First-principles data

formula; symmetry; system; theory; remark; result
HfTa2SiC4; P3m1; -; DFT-r2SCAN; -; "density of states within about 0.2 eV of the Fermi level 0.328 states/eV per atom; shear modulus (Hill average) 59.11 GPa; Young's modulus (Hill average) 160.8 GPa; elastic constant C11 293.9 GPa; elastic constant C12 139.9 GPa; elastic constant C13 169.0 GPa"
Zr2Co2Li; Immm; -; DFT-PBEsol; -; density of states within about 0.2 eV of the Fermi level 0.784 states/eV per atom
InAuSb; F-43m; -; DFT-r2SCAN; -; "density of states within about 0.2 eV of the Fermi level 0.530 states/eV per atom; mean Fermi velocity 8.271 10⁵ m/s"
Pt2VSe3Te3; P3m1; -; HSE06+D3(BJ); -; "density of states within about 0.2 eV of the Fermi level 0.197 states/eV per atom; spin polarisation near the Fermi level 23.19 %; largest spin moment on one atom 1.989 μB"
Cu2PtCo3; Amm2; same cell size and shape as Co3NiCu2; DFT-r2SCAN; -; "density of states within about 0.2 eV of the Fermi level 0.692 states/eV per atom; spin polarisation near the Fermi level -66.68 %; largest spin moment on one atom 1.980 μB"
Co4Ti3Mg; R-3m; -; v2-sregTM; -; "density of states within about 0.2 eV of the Fermi level 0.399 states/eV per atom; spin polarisation near the Fermi level 82.06 %; largest spin moment on one atom 0.942 μB"
AlNi5Co; I4mm; same cell size and shape as CoCu5Al; DFT-PBEsol; -; "density of states within about 0.2 eV of the Fermi level 1.352 states/eV per atom; spin polarisation near the Fermi level -68.31 %; largest spin moment on one atom 1.777 μB"
Al3Ru2Nb; P4/mmm; applied [001]–[100] shear of +3.38%; DFT-HSE06; -; density of states within about 0.2 eV of the Fermi level 0.329 states/eV per atom
In2AlMnCa; P4/mmm; same cell size and shape as BaMnAlIn2; DFT-PBEsol; doubtful; "density of states within about 0.2 eV of the Fermi level 0.399 states/eV per atom; largest spin moment on one atom 0.000 μB"
L12 Pd3Ti; Pm-3m; biaxial ε∥ = -1%, (111) plane; AM05; -; "density of states within about 0.2 eV of the Fermi level 0.584 states/eV per atom; mean Fermi velocity 2.021 10⁵ m/s"
FeNb3ZrN5; Imm2; -; DFT-r2SCAN; -; "density of states within about 0.2 eV of the Fermi level 0.350 states/eV per atom; spin polarisation near the Fermi level -14.03 %; largest spin moment on one atom 3.092 μB"
Rb2PdPtO4; Amm2; -1.2% biaxial strain in the (100) plane; DFT-r2SCAN; -; "density of states within about 0.2 eV of the Fermi level 0.713 states/eV per atom; energy relative to the unstrained cell 1.612 meV/atom; mean in-plane stress, positive in tension -0.779 GPa"